Simulation summary

With ωB97M-V/SMD//B3LYP-D4, we obtain for the aqueous reaction In(OH)₂(H₂O)-OSi(OH)₃ + F⁻ (In–O cleavage, In silicate cluster model) (3 further explicit waters, etchant at 1 mol/L, a path on which the metal first binds the new group) (remark: this method missed its lab check; includes the metal's uptake of water; the metal may hold too few waters; forms with a further bridge, which can be much lower, were left out) a G(reactant complex) − G(separated reactants) at 25 °C of -9.2 kJ/mol, a free energy of the In–F bond-forming transition state TS1 relative to the isolated reactants at 25 °C of 6.5 kJ/mol, a Gibbs free energy at 25 °C of intermediate Int1 (after the metal binds a new ligand other than water, before bond cleavage) referenced to the infinitely separated reactants of -32.2 kJ/mol, a free energy of the second transition state (2 hydrogen transfers) with respect to the isolated reactants at 25 °C of 6.4 kJ/mol, a ΔG(separated reactants → Int2) at 25 °C, with the bond still intact and a new ligand other than water on the metal of -12.0 kJ/mol and a ΔG(separated reactants → In-O cleavage TS3) at 25 °C of 2.1 kJ/mol.
With LAK with a full core hole on r2SCAN geometries, we obtain for an O atom (neighbours Ga at 1.84 Å (which has 4 O), Zn at 1.99 Å (4 O), Zn at 2.05 Å (4 O), Zn at 2.10 Å (4 O)) in amorphous InGaZnO4 (cooled at 3 K/ps) (defect-free, quenched sample 3, 1 eV broadening, energy scale calibrated to ZnO's measured peak) (remark: not checked against measurements; a learned potential made the glass) an O K-edge absorption cross section at the 1st of 3 peaks of 1.22 Mb, a X-ray absorption cross-section σ at the 2nd of 3 O K-edge peaks of 0.95 Mb and an O K-edge XAS peak height (absolute cross section, 3rd of 3 peaks) of 0.47 Mb.
With ωB97X-D3(BJ), we obtain for the reactant complex of the gas-phase insertion Pt(CH3)2(cod) + SiCl2 → Pt(SiCl2CH3)(CH3)(cod) (singlet; cod: 1,5-cyclooctadiene) a length of the Pt–C bond that is cleaved in the reaction of 2.06 Å, a Mayer bond order of the Pt–C bond broken in the reaction of 0.94, a r(Pt–Si) for the bond made in the reaction of 2.67 Å, a Mayer bond order for the platinum–silicon bond established in the course of the reaction of 0.47, a r(Si–C) for the bond made in the reaction of 3.03 Å and a Mayer bond order for the silicon–carbon bond established in the course of the reaction of 0.05.
With r2SCAN-D4//ωB97X-D3(BJ), we obtain for gaseous CoClBr2 (name: dibromochlorocobalt) (remark: the triplet is spin-contaminated, so the true gap may differ much) an E(triplet) − E(quintet) of 0.99 eV.
Calculations on the recoil ejection of O from the surface of (101)-oriented α-cristobalite SiO₂ with surface fluorine at an areal density of 4.9 × 10¹⁴ cm⁻² (kick 25° from the outward normal at a random open azimuth to the O atom, which has 2 O-Si bonds to the surface and lies 1.42 Å below the highest atom, 1.63 nm² cell at 0 K, one trajectory after a recoil of 14.03 eV) with r2SCAN molecular dynamics yield an attractive force drawing O back to the surface after 5.02 fs of 5.29 eV/Å, an attractive force drawing O back to the surface after 10.07 fs of 7.65 eV/Å, an attractive force drawing O back to the surface after 16.63 fs of 3.96 eV/Å, an attractive force drawing O back to the surface after 24.85 fs of 1.74 eV/Å, an attractive force drawing O back to the surface after 34.47 fs of 1.02 eV/Å and an attractive force drawing O back to the surface after 45.4 fs of 0.50 eV/Å.
With r2SCAN with semicore states, we obtain for a Zn atom (bonded to 4 O at 1.94 to 2.00 Å) in amorphous 4:2:3 indium-gallium-zinc oxide (defect-free, quenched sample 5) (remark: such values missed their lab check; a learned potential made the glass) a C_Q (e²qQ/h) of ⁶⁷Zn of -16.8 MHz.
With HSE06, we obtain for Bi5 Cu4 S10 in C2/m (r2SCAN structure, axes b < c < a) a ρλ product (constant mean free path, from the direction-averaged conductivity) of 69.8 ×10⁻¹⁶ Ω m².
Calculations on a Cl atom (bonded to 3 W of the surface) of reacted HCl (split into Cl (on W) and H (on W)) on bare W(110) (coverage 0.88 per nm²) with PBEsol ΔSCF on r2SCAN+rVV10 geometries (remark: its lab check passed, but had no case like this; other products may be lower) yield an EB(Cl 2p3/2) (EF = 0, calibrated to one experimental line) of 199.66 eV.
With a collision-limit estimate on ωB97M(2)//PBE0-D3(BJ), we obtain for the gas-phase reaction [GaMe]2 → 2 GaMe (remark: not checked against measurements; at the collision or kT/h limit) an upper limit of log10 k∞ (k∞ in s⁻¹) at 200 °C of 13.0, an upper limit of log10 k∞ (k∞ in s⁻¹) at 300 °C of 13.1 and an upper limit of log10 k∞ (k∞ in s⁻¹) at 400 °C of 13.1.
With PBEsol, we obtain for a 5-atom Au cluster on bare θ-TaN(0001), ending in Ta (lowest heaped or upright form) a shortest Au-Au distance in the cluster of 2.72 Å, a shortest interatomic distance to Ta in the surface of 2.68 Å, an overall charge state of the cluster from Bader charge analysis of -2.56 e, a net Hirshfeld spin moment of the cluster of 0.0 μB and an energy to detach the cluster from the support with its shape held frozen (positive if bound) of 14.08 eV.
With a collision-limit estimate on CCSD(T)//PBE0-D3(BJ), we obtain for the gas-phase reaction GeMe3(Me-amd) → GeMe2(Me-amd) + Me (Me-amd: N,N'-dimethylacetamidinato) (remark: not checked against measurements) an upper limit of log10 k∞ (k∞ in s⁻¹) at 200 °C of -18.2, an upper limit of log10 k∞ (k∞ in s⁻¹) at 300 °C of -11.7 and an upper limit of log10 k∞ (k∞ in s⁻¹) at 400 °C of -7.2.
Calculations on interstitial O at the coincidence interface of Si-terminated NiSi2(111) with Ti-terminated TiN(111) (one solute atom per 0.88 nm², matched at 7:12 surface cells, rotated by 10.9°, TiN strained by -2.8% and -2.8%) with PBEsol (remark: the same calculation in r2SCAN missed its lab check; an idealized interface, with no sites tried inside the TiN; the conductor would break within itself first) yield a Rice-Wang embrittlement energy per solute atom, signed negative for embrittlers and positive for cohesion enhancers, solute ending up on the NiSi₂ fracture surface of 0.53 eV.
With RPBE ΔSCF on r2SCAN+rVV10 geometries, we obtain for a C atom (in C5O5W; bonded to O and W; one of 5 alike) of reacted W(CO)6 (split into C5O5W (on Mo and O) and CO (on Mo)) on p(2×1)-O/Mo(110) (0.5 ML, threefold hollow) (coverage 0.89 per nm²) (remark: its lab check passed, but had no case like this; other products may be lower) an EB(C 1s) (EF = 0, calibrated to one experimental line) of 285.93 eV.
Calculations on one He atom in organosilicate glass (SiCOH) with one methyl group to each Si (modelled as Si22C22O33H66) (at one cell's bottleneck, centred 1.73 Å from the nearest atom of the undisturbed glass, closest contact He to H 2.23 Å) with rev-vdW-DF2 on r2SCAN+rVV10 geometries (remark: not checked against measurements; the glass is a bond-switching model) yield an ETS − E_gas for permeation (TS: highest point of the easiest path through the glass, gas: free-gas reference state) of 0.08 eV and a percolation barrier for diffusion through the glass, measured from the deepest site of 0.12 eV.
Calculations on electron-impact dissociative attachment of SiHClBr gas forming SiClBr and H⁻ with r2SCAN-D4//ωB97X-D3(BJ) (remark: not checked against measurements) yield a 0 K thermochemical limit for the reaction of 1.53 eV.
With scalar-relativistic PBE0, we obtain for a single gas-phase pair of neutral K and Mo atoms (lowest electronic state found, relative to the separate atoms) (remark: not checked against measurements) a pair potential V(r) at r = 1.2 Å of 54.84 eV, a pair potential V(r) at r = 1.3 Å of 37.19 eV, a pair potential V(r) at r = 1.4 Å of 25.46 eV, a pair potential V(r) at r = 1.5 Å of 17.31 eV, a pair potential V(r) at r = 1.6 Å of 11.85 eV and a pair potential V(r) at r = 1.8 Å of 5.924 eV.